Calculated properties

Calculations on an O atom (bonded to 4 Zn; 3.51 Å from the defect) at interstitial H (charge -1; as H on metal; nearest metals Zn at 1.7 Å, Zn at 1.7 Å, In at 2.8 Å, Ga at 3.0 Å and Zn at 3.4 Å) in amorphous In-Ga-Zn oxide (In:Ga:Zn = 1:1:4) with r²SCAN (remark: not checked against measurements; a learned potential made the glass; usually not the lowest form at this charge; without the cell's charged background, about 0.2 eV higher per unit of positive charge; with the core hole its sign may differ) yield an O 1s XPS binding energy shift (initial-state approximation) referenced to the mean of all O sites in the defect-free film of -0.04 eV and an initial-state O 1s core-level binding energy shift relative to the same atom in the defect-free structure of -0.04 eV.
Calculations on monoclinic (P21/c) ZrO2 with V on 12.5% of the cation sites and N on 6.25% of the anion sites (stress-free, one quasi-random Zr28V4O60N4 cell) with r2SCAN+rVV10 (remark: not checked against measurements) yield a min(apc, bpc, cpc) of 5.117 Å, an intermediate pseudocubic lattice parameter of 5.143 Å and a maximum pseudocubic lattice parameter of 5.358 Å.